S2 Zr1 in C2/m, monoclinic (face: (1 0 0)) was studied in r2SCAN+rVV10, where its mean surface energy of the equilibrium shape equals 0.23 J/m², its share of the equilibrium shape on its main form of face equals 51 %, its flatness of the equilibrium shape equals 2.59, its elongation of the equilibrium shape equals 2.25, its sphericity of the equilibrium shape equals 0.60 and its formation energy of a 5 nm particle equals -1.697 eV per atom.

GaAlW3O12 in P213 was studied in r2SCAN (remark: with most of the surface rearranged), where its mean surface energy of the equilibrium shape equals 0.59 J/m², its share of the equilibrium shape on its main form of face equals 71 %, its flatness of the equilibrium shape equals 1, its elongation of the equilibrium shape equals 1, its sphericity of the equilibrium shape equals 0.94 and its formation energy of a 5 nm particle equals -2.313 eV per atom.

Na1 Sr2 Zn14 Zr5 in R3m, rhombohedral was studied in r2SCAN+rVV10, where its mean surface energy of the equilibrium shape equals 0.63 J/m², its share of the equilibrium shape on its main form of face equals 73 %, its flatness of the equilibrium shape equals 4.85, its elongation of the equilibrium shape equals 1, its sphericity of the equilibrium shape equals 0.62 and its formation energy of a 5 nm particle equals -0.150 eV per atom.

MgPtO2(OH)2 in P63/m was studied in r2SCAN (remark: with most of the surface rearranged), where its mean surface energy of the equilibrium shape equals 0.53 J/m², its share of the equilibrium shape on its main form of face equals 80 %, its flatness of the equilibrium shape equals 1, its elongation of the equilibrium shape equals 2.95, its sphericity of the equilibrium shape equals 0.80 and its formation energy of a 5 nm particle equals -1.312 eV per atom.

Within r2SCAN, Co7 Si6 Ti4 in Im-3m, cubic is found to have a mean surface energy of the equilibrium shape of 2.53 J/m², a flatness of the equilibrium shape of 1, an elongation of the equilibrium shape of 1, a sphericity of the equilibrium shape of 0.97 and a formation energy of a 5 nm particle of -0.421 eV per atom.

Al1 Sc12 Se16 in I-43m, cubic (face: (1 0 0)) was studied in r2SCAN, where its mean surface energy of the equilibrium shape equals 0.46 J/m², its share of the equilibrium shape on its main form of face equals 100 %, its flatness of the equilibrium shape equals 1, its elongation of the equilibrium shape equals 1, its sphericity of the equilibrium shape equals 0.81 and its formation energy of a 5 nm particle equals -1.767 eV per atom.

Within r2SCAN, Bi2CuO6 in I4/m (remark: with most of the surface rearranged) is found to have a mean surface energy of the equilibrium shape of 0.45 J/m², a share of the equilibrium shape on its main form of face of 26 %, a flatness of the equilibrium shape of 1, an elongation of the equilibrium shape of 1.47, a sphericity of the equilibrium shape of 0.92 and a formation energy of a 5 nm particle of -0.694 eV per atom.

Within r2SCAN+rVV10, Bi2 In13 Se21 in R-3, rhombohedral is found to have a mean surface energy of the equilibrium shape of 0.23 J/m², a share of the equilibrium shape on its main form of face of 63 %, a flatness of the equilibrium shape of 3.85, an elongation of the equilibrium shape of 1 and a formation energy of a 5 nm particle of -0.536 eV per atom.